Calculated properties

According to r²SCAN, an O atom (bonded to 2 Ga and 1 Zn; 3.48 Å from the defect) at interstitial H (charge +1; as a hydroxyl; nearest metals Zn at 2.5 Å, In at 2.6 Å, Ga at 2.6 Å, Zn at 2.6 Å and Zn at 2.8 Å) in low-density amorphous structure of InGaZnO4 at 4.75 grams per cubic centimetre (remark: such values missed their lab check; a learned potential made the glass; includes a lasting rearrangement of the glass; the sign means little, as η is near 1) has an oxygen-17 quadrupolar coupling C_Q of 4.05 MHz and an electric-field-gradient (EFG) asymmetry η of 0.98.